Computed values

| Crystal | Symmetry | Theory | Result |
|---|---|---|---|
| orthorhombic SrSnS₃ | Cmcm | r2SCAN meta-GGA | mh* along a 0.50 mₑ; c-axis hole effective mass 1.9 mₑ; hole eff. mass (b direction) 3.2 mₑ |
| monoclinic Cs₂LiNp₂S₆ | C2/m | r²SCAN+rVV10 | hole eff. mass (b direction) 1.1 mₑ; mh* (4° from a) 5.2 mₑ; hole effective mass at 4° from the normal to the ab plane 29 mₑ |
| Fr2PuO3 | Cmc21 | r²SCAN+rVV10 | c-axis hole effective mass 1.6 mₑ |
| hexagonal KSb₄O₆I | P6/mmm | r2SCAN meta-GGA | in-plane (ab) hole effective mass 0.65 mₑ; c-axis hole effective mass 3.3 mₑ |
| CrB2O4 | C2/c | r²SCAN+U | hole eff. mass (b direction) 2.5 mₑ; mh at 7° to the (100) plane normal 43 mₑ |
| monoclinic manganese(III) oxychloride | P2₁/m | r²SCAN+U+rVV10 | hole mass mh at 21 degrees from [10−1] 0.98 mₑ; hole eff. mass (b direction) 3.0 mₑ; hole mass mh at 22 degrees from [101] 18 mₑ |
| Sc2PuBr6 | C2/m | r²SCAN+rVV10 | mh* along a 1.2 mₑ; hole eff. mass (b direction) 2.3 mₑ |
| UH2Te | Pmmn | r2SCAN meta-GGA | hole eff. mass (b direction) 0.26 mₑ; c-axis hole effective mass 0.44 mₑ; mh* along a 1.7 mₑ |